Computed values

Compound, Space group, System, Method, Mean distance to the nearest neighbour [Å], Distance between the film's outermost nuclei [Å], Shortest distance between two atoms [Å]
PdAu, R-3m, "(10-10) surface, 5.7 Å film", PBEsol, 2.726, 4.851, 2.668